First-principles data

HSE06 run on BaSi4O9 in P321, (10-10) surface, ending in 2 O over O, from the bulk band edges finished: IP = 8.7 eV